bare Si(001) slab with the (2×1) reconstruction, gain peak (mostly the symmetric Si-H stretch of SiH2 bonded to two Si) in the infrared difference spectrum (after less before, reacting groups only, field normal to the surface, 20 cm-1 line width) of the step SiH2(g) → SiH2* (at the two atoms of one dimer (bare Si and bare Si)), 2.4 nm² cell by r2SCAN+rVV10 (remark: not checked against measurements; this method's intensities are noisy on Si and Ge, and weak ones by twofold or more; the product may have lower forms) → infrared intensity gained (per cell, as that of one line of the same height) 36 km/mol
α-cristobalite SiO2(101) surface with 4.9 single silanol groups per nm², gain peak (mostly the scissor of NH2 bonded to Hf and N) in the infrared difference spectrum (after less before, reacting groups only, field normal to the surface, 20 cm-1 line width) of the step O-HfCl3* + N2H4 → O-HfCl2(NHNH2)* + HCl (earlier: HfCl4 binds at O-H and loses Cl as HCl), 1.6 nm² cell by r2SCAN+rVV10 (remark: not checked against measurements; the product may have lower forms) → infrared intensity gained (per cell, as that of one line of the same height) 5.9 km/mol